DFT results

formula, symmetry, functional, result
CaMg4Cd2, P42/mnm, linear response in r2SCAN, total EPC strength 0.44
monoclinic Fe₅GeRh₄, C2/m, r2SCAN, largest local moment 3.32 μB; spontaneous magnetization 1.66 T; absolute spin polarisation at the Fermi level 46 %; energetic preference for ferromagnetism over the lowest-lying alternative ordering 61 meV per magnetic atom
rhombohedral LiO₂Sc, R3̄m, r2SCAN, ρ 3.44 g/cc; atomization energy per atom 6.03 eV/atom
rhombohedral AlBiCdTe, R3m, "AMSET without the carriers' screening of phonons (r2SCAN's bands fitted to HSE06's, with spin-orbit coupling)", electron POP scattering rate at 900 K (undoped crystal) 23.6 per ps